ZnSnO$_{3}$ in the amorphous state, reaction Zn-O + H2 → Zn-H + H-O of one molecule with one Zn-O bond, one typical scissile bond of 2.07 Å, first coordination shell of the attacked Zn: 4 O, of the leaving O: 3 Zn, 1 Sn at 80°, 109° and 125° from the bond | r2SCAN+rVV10 (remark: a learned potential made the glass; other bonds change too; reducing the cations instead may be far more favourable; the energy may include a settling of the glass; a higher saddle may lie on the way) | change in zero-point energy from the isolated gas molecule and empty glass to the transition state: 0.12 eV
fluorinated bixbyite Y$_{2}$O$_{3}$(111) with 3.1 F/nm², ligand transfer F* + TiCl4 → Cl* + TiFCl3, which hands Cl to a top Y atom (originally bonded to 3 O and 3 F), in-plane supercell area: 1.94 nm2 | r2SCAN+rVV10 (remark: the saddle covers only part of the step) | zero-point energy correction to the transition-state energy, relative to the separated reactants: -0.01 eV